First-principles data

inward migration of atomic nitrogen at the (111) surface of aluminum, 2.0 N atoms/nm², from its most stable site on the surface to that up to 2.15 Å deep by rev-vdW-DF2 (remark: a lower route may have been missed) → overall ΔE‡ (no ZPE correction) 1.11 eV, zero-point vibrational energy (ZPVE) correction to the barrier height -0.04 eV, attempt frequency ν_0 (T = 300 °C) 8.9e+12 s⁻¹
reaction PtCl2(CO)2(g) + 2/3 Si3H8(g) → PtSi(s) + SiCl2(g) + 2 CO(g) + 8/3 H2(g) by r2SCAN+rVV10//rev-vdW-DF2 (remark: this method missed its lab check, putting depositions too far uphill) → reaction energy (electronic) -0.41 eV, ΔG_rxn (200 °C, each gas at 1 bar) -2.99 eV, ΔG_rxn (300 °C, each gas at 1 bar) -3.47 eV, ΔG_rxn (400 °C, each gas at 1 bar) -3.95 eV
amorphous HfO₂ on an amorphous In₂O₃ substrate, In atom (bonded to 4 O at 2.07 to 2.42 Å and 1 N at 2.10 Å; bonded to the added N; 2.3 Å into the amorphous In2O3 from the interface) at an O vacancy with added NH (charge 0; 1.0 Å into the amorphous In2O3 from the interface) in a stack by r2SCAN ΔSCF on HSE06 geometries (remark: atoms' shifts narrowly missed their lab check; one small model of the interface) → core-level shift (CLS) of In 3d from its mean binding energy inside the pristine (defect-free) amorphous In₂O₃ -0.35 eV
aqueous conversion of [Hf(C6H4O2)(OH)3(H2O)]⁻ (distorted octahedral, singlet, ligand bound by 2 phenolic O) to [Hf(C6H4O2)(OH)3(H2O)2]⁻ (pentagonal bipyramidal, singlet, ligand bound by 2 phenolic O), balanced by liquid water; ligand, in any protonation state: catecholate by ωB97M-V/SMD//B3LYP-D4 with no outer waters (remark: not checked against measurements) → ΔG° at 25 °C 21.0 kJ mol⁻¹